DFT results

## AgZnGaS3 (Cm, No. 8)
Boltzmann equation in r2SCAN results
proportion of κL due to wave-like phonon tunnelling at 300 K (Boltzmann equation, r2SCAN): 2.88 %
κL,max/κL,min at 300 K (r2SCAN, BTE): 1.44
smallest principal value of the lattice thermal conductivity tensor at 300 K from the Boltzmann transport equation with r²SCAN: 2.53 W/m·K
mean fractional phonon linewidth at T = 300 K from r²SCAN Boltzmann transport calculations: 2.75 %
isotropic average of the lattice thermal conductivity tensor at 300 K (Boltzmann transport, r2SCAN meta-GGA): 3.08 W/m·K
r²SCAN κl,avg at T = 300 K and grain size d = 20 nm: 1.1 W/m·K

## La2SeS2 (P-3m1, No. 164)
Boltzmann equation in r2SCAN+rVV10 results
proportion of κL due to wave-like phonon tunnelling at 300 K (Boltzmann equation, r2SCAN): 2.00 %
κL,max/κL,min at 300 K (r2SCAN, BTE): 1.16
smallest principal value of the lattice thermal conductivity tensor at 300 K from the Boltzmann transport equation with r²SCAN: 3.21 W/m·K
mean fractional phonon linewidth at T = 300 K from r²SCAN Boltzmann transport calculations: 1.90 %
average κ_lat (r2SCAN+vdW, 300 K): 3.39 W/m·K

## defect chalcopyrite HgIn2Te4
Boltzmann equation in r2SCAN+rVV10 results
proportion of κL due to wave-like phonon tunnelling at 300 K (Boltzmann equation, r2SCAN): 2.76 %
κL,max/κL,min at 300 K (r2SCAN, BTE): 1.07
smallest principal value of the lattice thermal conductivity tensor at 300 K from the Boltzmann transport equation with r²SCAN: 1.44 W/m·K
mean fractional phonon linewidth at T = 300 K from r²SCAN Boltzmann transport calculations: 1.58 %
isotropic average of the lattice thermal conductivity tensor at 300 K (Boltzmann transport, r2SCAN meta-GGA): 1.51 W/m·K

## OsGe (P213)
Boltzmann equation in r2SCAN results
proportion of κL due to wave-like phonon tunnelling at 300 K (Boltzmann equation, r2SCAN): 0.96 %
κL,max/κL,min at 300 K (r2SCAN, BTE): 1.00
smallest principal value of the lattice thermal conductivity tensor at 300 K from the Boltzmann transport equation with r²SCAN: 9.03 W/m·K
mean fractional phonon linewidth at T = 300 K from r²SCAN Boltzmann transport calculations: 0.70 %
mean phonon thermal conductivity at 300 K calculated with the r2SCAN functional: 9.03 W/m·K

## spinel ZnIn2O4 (Fd-3m, No. 227)
Boltzmann equation in r2SCAN results
proportion of κL due to wave-like phonon tunnelling at 300 K (Boltzmann equation, r2SCAN): 2.38 %
κL,max/κL,min at 300 K (r2SCAN, BTE): 1.00
κ_lat along the lowest-conductivity axis (T = 300 K, r²SCAN): 18.2 W/m·K
mean fractional phonon linewidth at T = 300 K from r²SCAN Boltzmann transport calculations: 1.50 %
isotropic average of the lattice thermal conductivity tensor at 300 K (Boltzmann transport, r2SCAN meta-GGA): 18.20 W/m·K

## MgSiAsP (I2_12_12_1, No. 24)
Boltzmann equation in r2SCAN results
proportion of κL due to wave-like phonon tunnelling at 300 K (Boltzmann equation, r2SCAN): 0.62 %
κL,max/κL,min at 300 K (r2SCAN, BTE): 1.16
smallest principal value of the lattice thermal conductivity tensor at 300 K from the Boltzmann transport equation with r²SCAN: 16.39 W/m·K
mean fractional phonon linewidth at T = 300 K from r²SCAN Boltzmann transport calculations: 0.59 %
isotropic average of the lattice thermal conductivity tensor at 300 K (Boltzmann transport, r2SCAN meta-GGA): 17.63 W/m·K

## Cu2MgSnTe4 (I-42m, No. 121)
Boltzmann equation in r2SCAN results
proportion of κL due to wave-like phonon tunnelling at 300 K (Boltzmann equation, r2SCAN): 1.20 %
κL,max/κL,min at 300 K (r2SCAN, BTE): 1.20
smallest principal value of the lattice thermal conductivity tensor at 300 K from the Boltzmann transport equation with r²SCAN: 5.32 W/m·K
mean fractional phonon linewidth at T = 300 K from r²SCAN Boltzmann transport calculations: 1.59 %
mean phonon thermal conductivity at 300 K calculated with the r2SCAN functional: 6.02 W/m·K

## CdInSbTe (R3m, No. 160)
Boltzmann equation in r2SCAN+rVV10 results
proportion of κL due to wave-like phonon tunnelling at 300 K (Boltzmann equation, r2SCAN): 1.00 %
κL,max/κL,min at 300 K (r2SCAN, BTE): 1.07
smallest principal value of the lattice thermal conductivity tensor at 300 K from the Boltzmann transport equation with r²SCAN: 5.07 W/m·K
mean fractional phonon linewidth at T = 300 K from r²SCAN Boltzmann transport calculations: 1.90 %
isotropic average of the lattice thermal conductivity tensor at 300 K (Boltzmann transport, r2SCAN meta-GGA): 5.30 W/m·K

## MnSnF6 (R-3, No. 148)
Boltzmann equation in r2SCAN results
proportion of κL due to wave-like phonon tunnelling at 300 K (Boltzmann equation, r2SCAN): 10.00 %
mean fractional phonon linewidth at T = 300 K from r²SCAN Boltzmann transport calculations: 4.00 %

## MgAl2O4 spinel (Fd-3m)
Boltzmann equation in r2SCAN results
proportion of κL due to wave-like phonon tunnelling at 300 K (Boltzmann equation, r2SCAN): 3.00 %
κL,max/κL,min at 300 K (r2SCAN, BTE): 1.00
smallest principal value of the lattice thermal conductivity tensor at 300 K from the Boltzmann transport equation with r²SCAN: 35.73 W/m·K
mean fractional phonon linewidth at T = 300 K from r²SCAN Boltzmann transport calculations: 0.80 %
isotropic average of the lattice thermal conductivity tensor at 300 K (Boltzmann transport, r2SCAN meta-GGA): 35.73 W/m·K
r²SCAN κl,avg at T = 300 K and grain size d = 20 nm: 10.5 W/m·K
observed: thermal conductivity 14.6 W/(m K) (spinel, 298 K)

## HgVO3 (P-1, No. 2)
Boltzmann equation in r2SCAN+rVV10 results
proportion of κL due to wave-like phonon tunnelling at 300 K (Boltzmann equation, r2SCAN): 10.27 %
r2SCAN+rVV10 anisotropy ratio (max/min) of the lattice thermal conductivity at 300 K: 3.25
smallest principal value of the lattice thermal conductivity tensor at 300 K from the Boltzmann transport equation with r²SCAN: 1.11 W/m·K
mean fractional phonon linewidth ⟨Γ/ω⟩ at T = 300 K from vdW-corrected r²SCAN: 3.2 %
isotropic average of the lattice thermal conductivity tensor at 300 K (Boltzmann transport, r2SCAN meta-GGA): 2.10 W/m·K

## Cu2ZnSiTe2S2 (Fmm2)
Boltzmann equation in r2SCAN results
proportion of κL due to wave-like phonon tunnelling at 300 K (Boltzmann equation, r2SCAN): 1.75 %
κph anisotropy (most conductive over least conductive direction) at T = 300 K in r2SCAN: 1.3
κ_lat along the lowest-conductivity axis (T = 300 K, r²SCAN): 4.31 W/m·K
r2SCAN average phonon linewidth-to-frequency ratio at 300 K: 2.7 %
isotropic average of the lattice thermal conductivity tensor at 300 K (Boltzmann transport, r2SCAN meta-GGA): 5.04 W/m·K

## ordered SrSe0.5S0.5 (R-3m, No. 166)
Boltzmann equation in r2SCAN+rVV10 results
proportion of κL due to wave-like phonon tunnelling at 300 K (Boltzmann equation, r2SCAN): 0.90 %
κL,max/κL,min at 300 K (r2SCAN, BTE): 1.03
smallest principal value of the lattice thermal conductivity tensor at 300 K from the Boltzmann transport equation with r²SCAN: 8.29 W/m·K
mean fractional phonon linewidth at T = 300 K from r²SCAN Boltzmann transport calculations: 0.92 %
average κ_lat (r2SCAN+vdW, 300 K): 8.37 W/m·K

## ZnBeO2 (I-42d, No. 122)
Boltzmann equation in r2SCAN results
proportion of κL due to wave-like phonon tunnelling at 300 K (Boltzmann equation, r2SCAN): 1.00 %
κL,max/κL,min at 300 K (r2SCAN, BTE): 1.20
smallest principal value of the lattice thermal conductivity tensor at 300 K from the Boltzmann transport equation with r²SCAN: 23.44 W/m·K
mean fractional phonon linewidth at T = 300 K from r²SCAN Boltzmann transport calculations: 0.90 %
mean phonon thermal conductivity at 300 K calculated with the r2SCAN functional: 26.6 W/m·K

## Mg2PbSiAs4 (I-4)
Boltzmann equation in r2SCAN+rVV10 results
proportion of κL due to wave-like phonon tunnelling at 300 K (Boltzmann equation, r2SCAN): 0.64 %
κL,max/κL,min at 300 K (r2SCAN, BTE): 1.17
smallest principal value of the lattice thermal conductivity tensor at 300 K from the Boltzmann transport equation with r²SCAN: 7.48 W/m·K
mean fractional phonon linewidth at T = 300 K from r²SCAN Boltzmann transport calculations: 0.79 %
average κ_lat (r2SCAN+vdW, 300 K): 8.3 W/m·K

## BaZn2(PO4)2 (P2_1/c, No. 14)
Boltzmann equation in r2SCAN results
proportion of κL due to wave-like phonon tunnelling at 300 K (Boltzmann equation, r2SCAN): 31.39 %
mean fractional phonon linewidth at T = 300 K from r²SCAN Boltzmann transport calculations: 4.65 %

## AgHg2GaS4 (I-42m, No. 121)
Boltzmann equation in r2SCAN results
proportion of κL due to wave-like phonon tunnelling at 300 K (Boltzmann equation, r2SCAN): 36.11 %
κL,max/κL,min at 300 K (r2SCAN, BTE): 1.53
smallest principal value of the lattice thermal conductivity tensor at 300 K from the Boltzmann transport equation with r²SCAN: 0.28 W/m·K
mean fractional phonon linewidth at T = 300 K from r²SCAN Boltzmann transport calculations: 7.97 %
mean phonon thermal conductivity at 300 K calculated with the r2SCAN functional: 0.40 W/m·K

## rhombohedral Lu6MoO12 (R-3)
Boltzmann equation in r2SCAN results
proportion of κL due to wave-like phonon tunnelling at 300 K (Boltzmann equation, r2SCAN): 15.16 %
κL,max/κL,min at 300 K (r2SCAN, BTE): 1.37
smallest principal value of the lattice thermal conductivity tensor at 300 K from the Boltzmann transport equation with r²SCAN: 2.82 W/m·K
r2SCAN average phonon linewidth-to-frequency ratio at 300 K: 2.9 %
mean phonon thermal conductivity at 300 K calculated with the r2SCAN functional: 3.16 W/m·K

## CuTaO3 (C2/m, No. 12)
Boltzmann equation in r2SCAN results
proportion of κL due to wave-like phonon tunnelling at 300 K (Boltzmann equation, r2SCAN): 10.11 %
κL,max/κL,min at 300 K (r2SCAN, BTE): 2.73
smallest principal value of the lattice thermal conductivity tensor at 300 K from the Boltzmann transport equation with r²SCAN: 1.80 W/m·K
r2SCAN average phonon linewidth-to-frequency ratio at 300 K: 3.2 %
mean phonon thermal conductivity at 300 K calculated with the r2SCAN functional: 3.08 W/m·K

## BaMn2As2 (P-3m1, No. 164)
Boltzmann equation in r2SCAN results
proportion of κL due to wave-like phonon tunnelling at 300 K (Boltzmann equation, r2SCAN): 0.86 %
mean fractional phonon linewidth at T = 300 K from r²SCAN Boltzmann transport calculations: 1.07 %

## HgAlSbTe (R3m)
Boltzmann equation in r2SCAN+rVV10 results
proportion of κL due to wave-like phonon tunnelling at 300 K (Boltzmann equation, r2SCAN): 4.00 %
κL,max/κL,min at 300 K (r2SCAN, BTE): 1.98
smallest principal value of the lattice thermal conductivity tensor at 300 K from the Boltzmann transport equation with r²SCAN: 1.00 W/m·K
mean fractional phonon linewidth at T = 300 K from r²SCAN Boltzmann transport calculations: 5.30 %
isotropic average of the lattice thermal conductivity tensor at 300 K (Boltzmann transport, r2SCAN meta-GGA): 1.66 W/m·K

## Li3VS4 (P-43m, No. 215)
Boltzmann equation in r2SCAN results
proportion of κL due to wave-like phonon tunnelling at 300 K (Boltzmann equation, r2SCAN): 6.57 %
κL,max/κL,min at 300 K (r2SCAN, BTE): 1.00
smallest principal value of the lattice thermal conductivity tensor at 300 K from the Boltzmann transport equation with r²SCAN: 2.53 W/m·K
mean fractional phonon linewidth at T = 300 K from r²SCAN Boltzmann transport calculations: 4.37 %
mean phonon thermal conductivity at 300 K calculated with the r2SCAN functional: 2.53 W/m·K

## LiNbO3-type ZnSnO3
Boltzmann equation in r2SCAN results
proportion of κL due to wave-like phonon tunnelling at 300 K (Boltzmann equation, r2SCAN): 5.09 %
κph anisotropy (most conductive over least conductive direction) at T = 300 K in r2SCAN: 1.14
κ_lat along the lowest-conductivity axis (T = 300 K, r²SCAN): 7.70 W/m·K
r2SCAN average phonon linewidth-to-frequency ratio at 300 K: 2.3 %
isotropic average of the lattice thermal conductivity tensor at 300 K (Boltzmann transport, r2SCAN meta-GGA): 8.06 W/m·K

## Cu3GaTe4 (Pmn2_1, No. 31)
Boltzmann equation in r2SCAN+rVV10 results
proportion of κL due to wave-like phonon tunnelling at 300 K (Boltzmann equation, r2SCAN): 1.36 %
mean fractional phonon linewidth at T = 300 K from r²SCAN Boltzmann transport calculations: 1.12 %